We ran HISS on an N dangling bond, backed by two Si, with its N atom replaced by S, near the Si(001)/Si<sub>3</sub>N<sub>4</sub> interface (in the amorphous Si<sub>3</sub>N<sub>4</sub>, 0.4 Å away from interface 1) (remark: one site in one model; shallow levels aren't counted; its depth differs with its charge) and found that its stable charge state throughout the Si band gap is 0.00 e. When zirconia (ZrO<sub>2</sub>) (space group P2<sub>1</sub>/c) (tensile loading ∥ [010], lateral and shear stresses relaxed, baddeleyite structure, a < b < c, monoclinic angle β = 99°) is calculated with DFT (PBEsol), the true axial stress σ<sub>t</sub> under 1% tensile strain is 2.50 GPa, the true axial stress σ<sub>t</sub> under 2.5% tensile strain is 6.42 GPa, the true axial stress σ<sub>t</sub> under 5% tensile strain is 13.1 GPa, the true axial stress σ<sub>t</sub> under 7.5% tensile strain is 19.3 GPa, the true axial stress σ<sub>t</sub> under 8.8% tensile strain is 21.9 GPa and the true axial stress σ<sub>t</sub> under 10% tensile strain is 24.1 GPa.